Computed values

compound, space group, system, method, remark, result
tetragonal CrPd14Te, #123, "neutral vacancy on the Pd sublattice (site 5 of 5), 32-site supercell", DFT-PBEsol, -, average outward displacement of the defect's nearest neighbors -0.049 angstrom; largest displacement of a host atom 0.104 angstrom
tetragonal Fe2PtNi, #139, "neutral vacancy on the Pt sublattice, 32-site supercell", DFT-r2SCAN, -, average outward displacement of the defect's nearest neighbors -0.055 angstrom; largest displacement of a host atom 0.067 angstrom
monoclinic Li2SnGeS4, #8, "neutral vacancy on the S sublattice (site 1 of 3), 32-site supercell", DFT-HSE06, -, average outward displacement of the defect's nearest neighbors 0.386 angstrom; largest displacement of a host atom 1.320 angstrom
CrIr2Rh, I-4m2, "neutral Cr-on-Rh antisite, 32-atom cell", DFT-PBEsol, doubtful, average outward displacement of the defect's nearest neighbors -0.020 angstrom; largest displacement of a host atom 0.053 angstrom
orthorhombic ordered Hg0.5Zn0.5Te, #33, "neutral vacancy on the Te sublattice (site 1 of 2), 32-site supercell", DFT-r2SCAN, -, average outward displacement of the defect's nearest neighbors -0.257 angstrom; largest displacement of a host atom 2.360 angstrom
trigonal Sr6SiSn2, #157, "neutral vacancy on the Sr sublattice (11-fold site), 27-site supercell", DFT-r2SCAN, doubtful: a label or description may not fit the structure that was computed, average outward displacement of the defect's nearest neighbors -0.331 angstrom
trigonal Sr3Mg2Au4Ga2, #164, "neutral Ga-on-Mg antisite defect, 33-site supercell", DFT-r2SCAN, -, average outward displacement of the defect's nearest neighbors -0.097 angstrom; largest displacement of a host atom 0.145 angstrom
Ga6Ge5, R-3c, "neutral Ge vacancy (6-fold site), 44-atom cell", DFT-r2SCAN, -, average outward displacement of the defect's nearest neighbors -0.182 angstrom; largest displacement of a host atom 0.567 angstrom
ZrVI6, P-31m, "neutral I vacancy, 24-atom cell", r2SCAN+D3(BJ), not the ground state, average outward displacement of the defect's nearest neighbors 0.367 angstrom; largest displacement of a host atom 0.509 angstrom
orthorhombic TaNb2W2Mo, #38, "neutral vacancy on the Nb sublattice (14-fold site), 24-site supercell", DFT-r2SCAN, -, average outward displacement of the defect's nearest neighbors -0.035 angstrom; largest displacement of a host atom 0.091 angstrom
cubic MgGa12, #204, "neutral Ga-on-Mg antisite defect, 52-site supercell", DFT-PBEsol, doubtful: the cell's symmetry or starting geometry may have kept it from a lower structure, average outward displacement of the defect's nearest neighbors -0.006 angstrom; largest displacement of a host atom 0.009 angstrom
Si4Ge3Sn, Cmm2, "neutral Sn vacancy, 32-atom cell", DFT-r2SCAN, -, average outward displacement of the defect's nearest neighbors -0.395 angstrom; largest displacement of a host atom 0.524 angstrom
tetragonal ZrPd6Zn, #123, "neutral Pd-on-Zn antisite defect, 32-site supercell", DFT-r2SCAN, -, average outward displacement of the defect's nearest neighbors 0.019 angstrom; largest displacement of a host atom 0.026 angstrom
GaBP2, P3m1, "neutral Ga vacancy (site 2 of 2), 32-atom cell", DFT-r2SCAN, -, average outward displacement of the defect's nearest neighbors -0.230 angstrom; largest displacement of a host atom 0.245 angstrom
orthorhombic Fe3Co2Pt2Ni5, #25, "neutral vacancy on the Ni sublattice (site 2 of 5), 48-site supercell", DFT-r2SCAN, -, average outward displacement of the defect's nearest neighbors -0.020 angstrom; largest displacement of a host atom 0.088 angstrom
scheelite-type YVO4, -, "neutral Y-on-vanadium antisite defect, 24-site supercell", DFT-r2SCAN, -, average outward displacement of the defect's nearest neighbors 0.397 angstrom; largest displacement of a host atom 0.475 angstrom
trigonal PtSSe, #156, "neutral S-on-Se antisite defect (site 1 of 3), 36-site supercell", r2SCAN+rVV10, -, average outward displacement of the defect's nearest neighbors -0.035 angstrom; largest displacement of a host atom 0.084 angstrom
hexagonal FeZn2Al6, #189, "neutral Zn-on-Al antisite defect (13-fold site), 27-site supercell", DFT-r2SCAN, -, average outward displacement of the defect's nearest neighbors -0.005 angstrom; largest displacement of a host atom 0.065 angstrom
rhombohedral Ca2RhAl3, #166, "neutral Rh-on-Al antisite defect, 24-site supercell", DFT-r2SCAN, -, average outward displacement of the defect's nearest neighbors -0.010 angstrom; largest displacement of a host atom 0.169 angstrom
monoclinic Ti3MoNi4Si4, #6, "neutral vacancy on the Ti sublattice (site 2 of 3), 24-site supercell", DFT-r2SCAN, -, average outward displacement of the defect's nearest neighbors -0.026 angstrom; largest displacement of a host atom 0.113 angstrom
monoclinic Hf2Ta2Se7Te, #6, "neutral vacancy on the Ta sublattice (site 2 of 2), 24-site supercell", r2SCAN+D3(BJ), -, average outward displacement of the defect's nearest neighbors -0.024 angstrom; largest displacement of a host atom 0.201 angstrom
trigonal In3PAs2, #164, "neutral vacancy on the In sublattice (next to 6 As), 24-site supercell", DFT-PBEsol, -, average outward displacement of the defect's nearest neighbors -0.050 angstrom; largest displacement of a host atom 0.306 angstrom
tetragonal Ta4IrCo, #124, "neutral vacancy on the Ta sublattice, 24-site supercell", DFT-r2SCAN, -, average outward displacement of the defect's nearest neighbors -0.154 angstrom; largest displacement of a host atom 0.351 angstrom
tetragonal Ti2NbPd9, #123, "neutral vacancy on the Nb sublattice, 48-site supercell", DFT-r2SCAN, -, average outward displacement of the defect's nearest neighbors 0.009 angstrom; largest displacement of a host atom 0.115 angstrom